Simulation summary

compound  space group  system  theory  remark  result  experiment
ZrTi2N3  P-3m1  -3% biaxial strain in the (0001) plane  DFT-PBEsol  -  lattice parameter a 2.971 Å; lattice parameter c 7.675 Å; D_calc 6.481 g cm⁻³; mean nearest-neighbor separation 2.113 Å; minimum first-shell coordination distance d_min of Zr 2.234 Å; maximum first-shell Zr–neighbour separation r_max 2.234 Å  -
K2ThF6  P-62m  -  DFT-HSE06  -  theoretical smallest direct gap 9.045 eV  -
Bi2InSbTe6  -  2D form  GLLB-SC  -  theoretical energy gap 0.74 eV  -
CoPt  Pm-3m, cubic  -  DFT (LDA)  -  net magnetization 1.02 μB per atom  CoPt (L1_0, P4/mmm): saturation moment per atom 0.95 μB (sample only partially ordered, neutron diffraction)
Nd2NiO4  I4/mmm  -  PBE+U  not the ground state  net magnetization 0.97 μB per atom  -
cubic STO  Pm-3m, cubic  -3% axial strain in the [111] direction  DFT (LDA)  -  εs 374.4  unstrained SrTiO3 (cubic, Pm-3m): static permittivity 300
KInP2S7  C2, monoclinic  ε_biax = +3% in the (010) plane  DFT-PBEsol  -  directional harmonic mean hole mass ⟨1/mh*⟩⁻¹ 1.068 m₀; strain energy Es 4.188 meV/atom; mean biaxial stress (tension positive) 0.803 GPa  -
InGa2AlO6  R3, rhombohedral  +1% axial strain in the [0001] direction  DFT-PBEsol  -  average strain perpendicular to the loading direction -0.212 %  -
Ca2Ga2O5  Ima2, orthorhombic  in the Ca2In2O5 lattice  DFT-PBE  -  theoretical smallest direct gap 1.253 eV  -
ThAl  Cmcm, orthorhombic  under uniaxial strain of +3.6% in the [100] direction, other dimensions fixed  DFT-PBEsol  -  wavenumber of the lowest-lying optical phonon at the Brillouin zone centre (negative if imaginary) 75.11 cm⁻¹  -
SnSi7  Amm2  -  DFT-r2SCAN  -  lattice parameter a 3.943 Å; length of lattice vector b 7.896 Å; lattice parameter c 11.17 Å; D_calc 3.011 g cm⁻³; mean nearest-neighbor separation 2.381 Å; minimum first-shell coordination distance d_min of Sn 2.507 Å  -
Pb2ZrSnO6  Pmm2, orthorhombic  ε_biax = +1% in the (001) plane  optB88-vdW  -  effective mass of electrons 0.45 m₀  -
TiMoSi2  Pmc21  +1.5% biaxial strain in the (100) plane  DFT-PBE  -  maximum first-shell Ti–neighbour separation r_max 2.678 Å; out-of-plane strain normal to (100) -1.902 %  -
WReS2Se2  P-6m2, hexagonal  -  optB88-vdW  without LO-TO splitting  maximum zone-center phonon frequency (no LO-TO splitting) 412 cm⁻¹  -
3C-aluminum nitride  -  ε_biax = +2% in the (111) plane  GLLB-SC  -  directional harmonic mean hole mass ⟨1/mh*⟩⁻¹ 0.721 m₀  -
ScAlN2  P3m1, trigonal  in the InAlN2 lattice  DFT-PBEsol  -  ⟨ε∞⟩ 6.001; long-wavelength index of refraction (isotropic average) 2.450; birefringence Δn (ne − no) -0.018  -